Calculated properties

According to r²SCAN+rVV10, LaAg3Sb2 (space group P2/c) has a net magnetization of 0.0 μB per atom. According to HSE06, La2O9Re3 (space group P-3c1) has a net magnetization of 0.0 μB per atom. According to r²SCAN+rVV10, CuKS (space group P63/mmc) has a net magnetization of 0.0 μB per atom. At the r²SCAN+rVV10 level, Mn2Sc2Se5 (space group C2/c) shows a net magnetization of 0.0 μB per atom. According to r2SCAN, Co3In (space group P63/mmc) has a net magnetization of 1.3 μB per atom. According to r²SCAN+rVV10, Bi6NaZn (space group R3m) has a net magnetization of 0.0 μB per atom. According to r2SCAN, LuTi3Nb2Mn12 (space group Cm) (remark: the magnetic order is undecided) has a net magnetization of 0.1 μB per atom. At the r²SCAN+rVV10 level, BiNb2O7 (space group P63/mmc) shows a net magnetization of 0.0 μB per atom. According to r2SCAN, Cr5Ge (space group P-3m1) has a net magnetization of 0.0 μB per atom. At the r2SCAN level, Sr4CaSi2 (space group P63/mmc) shows a net magnetization of 0.0 μB per atom. At the r2SCAN level, Fe3Zr (space group R3m) shows a net magnetization of 1.6 μB per atom. According to r²SCAN+rVV10, Sc2VTe5 (space group R-3m) (remark: the magnetic order is undecided) has a net magnetization of 0.2 μB per atom. At the r2SCAN level, CrRu4Ga3 (space group I4/mmm) shows a net magnetization of 0.2 μB per atom. According to r²SCAN+U, CaYTi2O6 (space group P21) has a net magnetization of 0.1 μB per atom. At the r2SCAN level, ZnHfN (space group Pc) shows a net magnetization of 0.0 μB per atom. According to r²SCAN+U, Mg2O3V (space group Cm) has a net magnetization of 0.0 μB per atom. According to r²SCAN+rVV10, AuBiHfTe4 (space group Cc) has a net magnetization of 0.0 μB per atom. At the HSE06 level, O7SnSrTa2 (space group Ima2) shows a net magnetization of 0.0 μB per atom. According to r2SCAN, Co2NiPt (space group P4/mmm) has a net magnetization of 1.3 μB per atom. According to r²SCAN+rVV10, calcium zirconium selenide (space group P2/m) has a net magnetization of 0.0 μB per atom. At the r2SCAN level, Fe2GeO5 (space group P21/c) shows a net magnetization of 0.0 μB per atom. According to r²SCAN+rVV10, Mn7As3 (space group I4/mmm) has a net magnetization of 0.0 μB per atom. According to HSE06, Ba2Fe3O6(O2) (space group I-42m) has a net magnetization of 0.0 μB per atom. At the r2SCAN level, GeN2 (space group I-4m2) shows a net magnetization of 0.0 μB per atom.